Calculated properties

crystal, symmetry, case, functional, result
HfCdZnGeO6, R3, +1.5% (0001) biaxial strain, DFT-PBE, energy difference ΔE with respect to the unstrained lattice 5.439 meV per atom; average of the two in-plane principal stresses (tension taken as positive) 5.178 GPa
PtZrGe2, Pmn21, shear strain of +3% between the [010] and [100] directions, PET-OMAD-S (machine-learned potential), energy difference ΔE with respect to the unstrained lattice 3.353 meV per atom; τ_shear 2.064 GPa
HfZrMo2N4, P-6m2, +1% biaxial strain in the (0001) plane, PET-OMat-S (machine-learned potential), energy difference ΔE with respect to the unstrained lattice 3.828 meV per atom; average of the two in-plane principal stresses (tension taken as positive) 5.476 GPa
wurtzite GaN, P63mc, +2.4% (10-10) biaxial strain, GFN1-xTB (tight binding), energy difference ΔE with respect to the unstrained lattice 8.926 meV per atom; average of the two in-plane principal stresses (tension taken as positive) 4.440 GPa
ordered Zr0.5Ti0.5SSe, P3m1, -3% (0001) biaxial strain, SevenNet-0+D3(BJ) (machine-learned potential), energy difference ΔE with respect to the unstrained lattice 15.60 meV per atom; average of the two in-plane principal stresses (tension taken as positive) -3.997 GPa
double perovskite WCuSr2O6, -, -1.5% [100] uniaxial strain, SevenNet-0 (machine-learned potential), energy difference ΔE with respect to the unstrained lattice 1.263 meV per atom; tension-positive uniaxial stress -2.099 GPa
ordered Sn0.5Ge0.25Si0.25, P-4m2, +1% (001) biaxial strain, DFT-PBEsol, energy difference ΔE with respect to the unstrained lattice 1.360 meV per atom; average of the two in-plane principal stresses (tension taken as positive) 0.875 GPa
MoTiN2, P63/mmc, -2% (0001) biaxial strain, PET-OMat-S (machine-learned potential), energy difference ΔE with respect to the unstrained lattice 15.84 meV per atom; average of the two in-plane principal stresses (tension taken as positive) -13.67 GPa
β-Si3N4, P63/m, +1.5% [0001] uniaxial strain, DFT-PBE, energy difference ΔE with respect to the unstrained lattice 3.514 meV per atom; tension-positive uniaxial stress 7.033 GPa
rhombohedral TiBaO3, -, +3% (0001) biaxial strain, DFT-PBE, energy difference ΔE with respect to the unstrained lattice 18.05 meV per atom; average of the two in-plane principal stresses (tension taken as positive) 6.838 GPa
ordered WS0.25Se1.75, Cm, -1.5% [100] uniaxial strain, DFT (LDA), energy difference ΔE with respect to the unstrained lattice 1.084 meV per atom; tension-positive uniaxial stress -1.261 GPa
ordered PbSe0.875Te0.125, C2/m, -1% (100) biaxial strain, DFT-r2SCAN, energy difference ΔE with respect to the unstrained lattice 1.424 meV per atom; average of the two in-plane principal stresses (tension taken as positive) -0.740 GPa